Computed values

According to r2SCAN+rVV10, initially bare Cu2O(111), after replacing 2.4 O per nm² by 2 Cl each (1.24 nm² cell) (remark: a rebuilt layer, which a real surface needn't reach; from a provisional projection) has a mean ICOHP of the intact back bonds to Cu, O before the modification (surface Cu bonded to 1 Cl of the added atoms) of -1.31 eV and a mean ICOHP of the intact back bonds to Cu, O after the modification (surface Cu bonded to 1 Cl of the added atoms) of -1.16 eV.